Task: estimate the r2SCAN+rVV10 with HSE06 band edges result for fcc Pb(110)/cubic PbSe(110) (remark: this method failed a lab check: a barrier's change between two metals on one substrate).
Answer: hole barrier height 0.589 eV

Q: What does r2SCAN+rVV10 give for the tetragonal BaSe3(001)/tetragonal Ca4As2O(001) interface?
A: The work of separation per unit area is 0.860 J/m^2, the smallest cross-interface atomic separation is 2.42 Å and the interfacial dipole energy is 1.48 eV.